{"formula": "triclinic PbKHF6", "sg": "P1", "xc": "DFT-r2SCAN", "n(K 3p) per atom summed over filled states": 6.0, "band center ε_3p − E_VBM of occupied K states [eV]": -8.89, "n(Pb 6s) per atom summed over filled states": 0.8, "band center ε_6s − E_VBM of occupied Pb states [eV]": -5.63, "n(Pb 6p) per atom summed over filled states": 0.7, "band center ε_6p − E_VBM of occupied Pb states [eV]": -2.39}
{"formula": "tetragonal IrRb2Br2F4", "sg": "I4/mmm", "xc": "DFT-r2SCAN", "n(Rb 4p) per atom summed over filled states": 6.0, "band center ε_4p − E_VBM of occupied Rb states [eV]": -9.87, "n(Ir 5d) per atom summed over filled states": 6.7, "band center ε_5d − E_VBM of occupied Ir states [eV]": -3.27, "n(Br 4p) per atom summed over filled states": 5.4, "band center ε_4p − E_VBM of occupied Br states [eV]": -2.05}
{"formula": "CsK2TeCl", "sg": "Cmcm", "xc": "r²SCAN+rVV10", "n(Te 5p) per atom summed over filled states": 5.4, "band center ε_5p − E_VBM of occupied Te states [eV]": -0.54, "n(Cl 3p) per atom summed over filled states": 5.8, "band center ε_3p − E_VBM of occupied Cl states [eV]": -3.17}
{"formula": "triclinic C26H36MnN2O14", "sg": "P-1", "xc": "r²SCAN+rVV10", "n(N 2p) per atom summed over filled states": 3.3, "band center ε_2p − E_VBM of occupied N states [eV]": -4.81, "n(H 1s) per atom summed over filled states": 0.5, "band center ε_1s − E_VBM of occupied H states [eV]": -7.55, "n(Mn 3d) per atom summed over filled states": 5.2, "band center ε_3d − E_VBM of occupied Mn states [eV]": -1.62}
{"formula": "ZnMn2(PO4)2·H2O", "sg": "P21/c", "xc": "r²SCAN+U", "n(Zn 3d) per atom summed over filled states": 9.9, "band center ε_3d − E_VBM of occupied Zn states [eV]": -5.20, "n(Mn 3d) per atom summed over filled states": 5.2, "band center ε_3d − E_VBM of occupied Mn states [eV]": -1.97, "n(H 1s) per atom summed over filled states": 0.4, "band center ε_1s − E_VBM of occupied H states [eV]": -8.23}
{"formula": "tetragonal InZn2Ba3", "sg": "P4/mmm", "xc": "DFT-r2SCAN", "n(In 5p) per atom summed over filled states": 2.7, "mean energy of the filled indium 5p states measured from the Fermi level [eV]": -0.97}
{"formula": "monoclinic La6PSe2S3", "sg": "C2/m", "xc": "r²SCAN+rVV10", "n(La 5d) per atom summed over filled states": 2.1, "n(La 4f) per atom summed over filled states": 0.2, "mean energy of the filled lanthanum 4f states measured from the Fermi level [eV]": -2.44, "n(P 3p) per atom summed over filled states": 3.7, "mean energy of the filled phosphorus 3p states measured from the Fermi level [eV]": -2.72, "n(Se 4p) per atom summed over filled states": 4.5}
{"formula": "rhombohedral Sn4Co3", "sg": "R-3m", "xc": "DFT-r2SCAN", "n(Co 3d) per atom summed over filled states": 7.9, "mean energy of the filled cobalt 3d states measured from the Fermi level [eV]": -1.84, "n(Sn 5s) per atom summed over filled states": 1.5, "mean energy of the filled tin 5s states measured from the Fermi level [eV]": -7.39, "n(Sn 5p) per atom summed over filled states": 2.7, "mean energy of the filled tin 5p states measured from the Fermi level [eV]": -3.40}
{"formula": "UReB4", "sg": "Pbam", "xc": "DFT-r2SCAN", "n(B 2p) per atom summed over filled states": 2.4, "mean energy of the filled boron 2p states measured from the Fermi level [eV]": -5.04}
{"formula": "La3Cu2Ag4", "sg": "C2/m", "xc": "DFT-r2SCAN", "n(Ag 4d) per atom summed over filled states": 9.8, "mean energy of the filled silver 4d states measured from the Fermi level [eV]": -5.26}
{"formula": "rhombohedral Ni9HfY2", "sg": "R-3m", "xc": "DFT-r2SCAN", "n(Y 4d) per atom summed over filled states": 2.4, "mean energy of the filled yttrium 4d states measured from the Fermi level [eV]": -2.64, "n(Hf 5d) per atom summed over filled states": 3.0, "mean energy of the filled hafnium 5d states measured from the Fermi level [eV]": -2.77, "n(Ni 3d) per atom summed over filled states": 8.8, "mean energy of the filled nickel 3d states measured from the Fermi level [eV]": -2.07}
{"formula": "orthorhombic AuAg3Sr", "sg": "Cmcm", "xc": "DFT-r2SCAN", "n(Ag 4d) per atom summed over filled states": 9.9, "mean energy of the filled silver 4d states measured from the Fermi level [eV]": -4.81, "n(Au 5d) per atom summed over filled states": 9.8, "mean energy of the filled gold 5d states measured from the Fermi level [eV]": -4.60}
{"formula": "monoclinic UCe2Na2S6", "sg": "C2/m", "xc": "r²SCAN+rVV10", "n(S 3p) per atom summed over filled states": 4.7, "band center ε_3p − E_VBM of occupied S states [eV]": -3.26}
{"formula": "orthorhombic WBiO4", "sg": "Cmcm", "xc": "r²SCAN+U", "n(Bi 6s) per atom summed over filled states": 1.8, "mean energy of the filled bismuth 6s states measured from the Fermi level [eV]": -10.80, "n(Bi 6p) per atom summed over filled states": 1.3, "mean energy of the filled bismuth 6p states measured from the Fermi level [eV]": -6.13, "n(W 5d) per atom summed over filled states": 3.3, "mean energy of the filled tungsten 5d states measured from the Fermi level [eV]": -6.01}
{"formula": "orthorhombic C2H2Cl2N2PbS2", "sg": "P2_12_12_1", "xc": "r²SCAN+rVV10", "n(N 2p) per atom summed over filled states": 3.3, "band center ε_2p − E_VBM of occupied N states [eV]": -5.97, "n(H 1s) per atom summed over filled states": 0.6, "band center ε_1s − E_VBM of occupied H states [eV]": -8.10, "n(S 3p) per atom summed over filled states": 4.0, "band center ε_3p − E_VBM of occupied S states [eV]": -2.85}
{"formula": "tetragonal Al4Au3Sr2Ge", "sg": "P-4m2", "xc": "DFT-r2SCAN", "n(Au 5d) per atom summed over filled states": 9.6, "mean energy of the filled gold 5d states measured from the Fermi level [eV]": -5.41, "n(Al 3p) per atom summed over filled states": 2.4, "mean energy of the filled aluminum 3p states measured from the Fermi level [eV]": -3.09, "n(Ge 4s) per atom summed over filled states": 1.4, "mean energy of the filled germanium 4s states measured from the Fermi level [eV]": -8.53}